{"compound": "CaNaP", "space_group": "P-62m, hexagonal", "method": "DFT-r2SCAN", "formation energy [eV/atom]": -0.97}
{"compound": "Ge4SeSn2Te5", "space_group": "P3m1, trigonal", "method": "DFT-PBEsol", "formation energy [eV/atom]": -0.18}